DFT results

[r²SCAN+rVV10//rev-vdW-DF2] CH3N adsorbed on Si/Ti-terminated Ti5Si3(0001) (remark: the same calculation in rev-vdW-DF2 missed its lab check; run without spin, with rev-vdW-DF2's change with spin added; the program warned about an electronic state): formation energy taking CH4(g), NH3(g) and H2(g) as reference states = -1.30 eV
[RPBE at r²SCAN's lattice] wurtzite GaN (space group P63mc), Fe on Ga's site next to Si on Ga's site, charge +1, C1 symmetry, local vibrational mode: the highest of 7, mainly a stretch of N-Si (remark: may lie within the host's longitudinal optical band): ν_harm = 779 cm-1
[PBE0-D3(BJ) on r²SCAN+rVV10 geometries] non-crystalline SiCN hydrogenated to 21 at.% H (cell formula Si46N32C26H28), reaction Si-N + H2O → Si-OH + H-N of one molecule with one Si-N bond, single typical site: bond length 1.79 Å, Si under attack with 4 N neighbors, departing N with 3 Si neighbors and angles to the bond of 115° and 124° (remark: barely checked against measurements; the glass is a bond-switching model; this glass's gap and easiest reactions may be those of defects; probably about 0.2 eV too low, to judge by coupled cluster on molecules): barrier height ΔE‡ relative to the infinitely separated molecule and glass = 1.82 eV
[LAK on r²SCAN geometries] amorphous indium-zinc oxide (5:1 In:Zn), In atom (neighbours O at 2.10, 2.13, 2.25, 2.32 and 2.38 Å; nearest metal In at 3.32 Å; 4.0 Å from the defect) at an O vacancy (charge +2; the missing O was bonded to 4 In; nearest metals In at 2.1 Å, In at 2.2 Å, In at 2.3 Å, In at 2.3 Å and In at 3.4 Å) (remark: such values missed their lab check, which had only other elements; a learned potential made the glass; includes a lasting rearrangement of the glass): ¹¹⁵In quadrupolar coupling constant C_Q = -232 MHz, quadrupolar asymmetry parameter η_Q = 0.60